RPBE + dilute-defect thermodynamics run on molybdenum disilicide (I4/mmm), Mo_Si defect (remark: not checked against measurements; may not be converged with the cell's size) finished: effective defect formation energy E_f,eff from the local Arrhenius slope of concentration at 300 °C, stoichiometric compound = 4.85 eV, apparent defect formation energy at 300 °C, 0.2 at.% excess Mo = 0.00 eV, apparent defect formation energy at 300 °C, 0.2 at.% excess Si = 8.02 eV